Computed values

cubic ordered Mg0.75Zn0.25S [P-43m] by r2SCAN → bulk modulus 64 GPa
tetragonal manganese cobalt silicide MnCoSi3 [P-4c2] by r2SCAN → bulk modulus 198 GPa
Ge2Sb4Te3 [P-3m1] by r2SCAN+D4 → bulk modulus 29 GPa
tetragonal scandium iridium oxide ScIrO4 [I41md] by r2SCAN → bulk modulus 214 GPa